HSE06 run on monoclinic HfO₂ (space group P2₁/c), interstitial Rh atom, spin state with total moment 0 μB for defect charge +1 and 1 μB for defect charge 0 (remark: one charge is never the lowest (negative U); a lower electronic state was found; the host also self-traps holes; such values missed their lab check) finished: 0 K emission peak width (FWHM) for capture of a VBM hole by the 0 charge state = 0.53 eV